DFT results

Task: estimate the optB88-vdW//rev-vdW-DF2 result for HCO adsorbed on Ru(101̄5) precovered with 1.2 chd per nm² (1.69 nm² cell, chd: 1,3-cyclohexadiene) (remark: the same calculation in rev-vdW-DF2 missed its lab check on clean surfaces; the clean surface's cell may differ in width).
Answer: change in adsorption energy relative to the clean surface (positive = weaker binding) 0.30 eV